Simulation summary

Calculations on Cs2CaZn2Te4 in C2/m with PET-OMat-S (machine-learned potential) yield a formation energy of -0.98 eV per atom.
With r2SCAN0, we obtain for Sr4As2ClBr in P-1 a computed smallest direct gap of 2.112 eV.
Calculations on CoPtFe5 in R3m with PBEsol+DMFT yield a largest lasting moment of a d shell in the paramagnet of 2.262 μB and a largest instantaneous moment of a d shell of 2.631 μB.
Calculations on Sb2AsTe in C2/m (+4.5% shear deformation between [010] and [100]) with r2SCAN-L yield a density of states within about 0.4 eV of the Fermi level of 0.568 states/eV per atom.
Calculations on Pb3SnHgSe5 in R3m with GW (G0W0 from r2SCAN) yield a computed smallest direct gap of 0.605 eV.
Calculations on C6H8N2O2 in P21/c (+2% biaxial (010) strain at constant perpendicular cell length) with r2SCAN+D3(BJ) yield a computed band gap of 2.43 eV.
With HSE06+D3(BJ), we obtain for W3NbSe8 in P-6m2 a density of states within about 0.4 eV of the Fermi level of 0.171 states/eV per atom.
Calculations on BaCaCu2As2 in P-3m1 with PET-OMAD-S (machine-learned potential) yield a volume of 21.7 Å³ per atom.
Calculations on MgHgZnTe3 in Imm2 with HSE06 yield a volume of 32.6 Å³ per atom.
Calculations on Al3In2N5 in Immm with r2SCAN yield a formation energy of -0.61 eV per atom.
Calculations on Nb6AlSnC2 in Fm-3m with optB88-vdW yield a density of states within about 0.2 eV of the Fermi level of 1.499 states/eV per atom.
Calculations on Hf4RhCu in Cmmm with PBEsol yield a reflectance at 589 nm of 60.51 %, an extinction coefficient at 589 nm of 3.895 and a refractive index at 193 nm of 1.331.